First-principles data

Formula & Space group & Case & Functional & Remark & Result & observed \\
\hline
ordered NiSi₀.₂₅Ge₀.₇₅ & Pm & same cell size and shape as Pt₄SiGe₃ & GGA-PBE & - & near-Fermi-level density of states (DOS, window half-width ≈ 0.2 eV) 0.429 states/eV per atom & - \\
PdCo₃Si₈ & Cmmm & same cell size and shape as Co₃NiSi₈ & GGA-PBEsol & - & near-Fermi-level density of states (DOS, window half-width ≈ 0.4 eV) 0.252 states/eV per atom & - \\
spinel Ga₂ZnO₄ & - & +3.6% strain along the [111] axis, no transverse cell relaxation & GFN1-xTB (tight binding) & - & energy relative to the unstrained structure 6.757 meV/atom; axial stress under uniaxial loading (tensile positive) 4.881 GPa & - \\
Pt₅Ca & P6/mmm & - & GGA-PBE & - & lattice parameter a 5.390 Å; c lattice constant 4.421 Å; density 15.16 g/cm^3; avg. NN distance rNN 2.767 Å & a = 5.322, c = 4.368 Å (Cu5Ca type) \\
Cd2SeTe & R3m & - & GGA-PBEsol & - & atomic volume 31 Å3/atom & - \\
AlGaAs2 & P-3m1 & - & r²SCAN & - & near-Fermi-level density of states (DOS, window half-width ≈ 0.2 eV) 0.410 states/eV per atom & - \\
PbCdNiFe & P4mm & - & GGA-PBEsol & - & magnetic moment per atom 0.7 Bohr magnetons per atom & - \\
MoSeTe & P3m1 & (0001) in-plane biaxial strain of -0.75% & PET-OMat-S+D3(BJ) (machine-learned potential) & - & atomic volume 22 Å3/atom & - \\
H₄GaNF₄ & I4/mcm & - & r²SCAN+rVV10 & - & theoretical smallest valence-to-conduction band gap at the same k-point 5.977 eV & - \\
AlYScN₃ & P3m1 & - & AM05 & doubtful: the gap is so narrow that the bands may be inverted & conduction-band effective mass 0.28 m_0 & - \\
spinel In₂ZnO₄ & Fd3̄m & (001) in-plane biaxial strain of -0.5% & GGA-PBE & - & atomic volume 13 Å3/atom & - \\
ordered In₀.₅Ga₀.₅As₀.₅Sb₀.₅ & P3m1 & - & GGA-PBE & doubtful & elastic stiffness c44 21.12 GPa; Poisson's ratio (Voigt–Reuss–Hill average) 0.273; Vickers hardness HV from an empirical formula 3.745 GPa; longitudinal wave velocity of the polycrystalline aggregate 3.869 km/s; polycrystalline transverse sound velocity 2.162 km/s; θD from the mean sound velocity 231.1 K & - \\